First-principles data

N on O's site in amorphous InGaZnO4, at an O site originally bonded to Ga at 1.86 Å, In at 2.17 Å, Zn at 2.18 Å, Zn at 2.19 Å, Fermi level at the conduction band minimum, against ½N2 and ½O2
functional: HSE06 (relaxed in HSE06)
remark: a learned potential made the glass; not checked against measurements, and a related check on crystals missed; one site in one model
formation energy (charge +1): 4.89 eV
formation energy (charge 0): 4.45 eV
formation energy (charge -1): 3.73 eV

a-SiO2 (4.1 OH/nm²), band of the bend of OH bonded to Si (mixed with the Si-O stretch of OH bonded to Si; motion of the slab's own bonds; the higher in wavenumber of 2 such; one mode per cell) at the reacting site before the step O-H* + SiHCl3 → O-SiHCl2* + HCl, simulation cell of 1.5 nm²
functional: r2SCAN+rVV10
remark: one small patch, and a learned potential made the glass; less sure, as it couples to atoms that were held
share of the named motion in the band: 61 %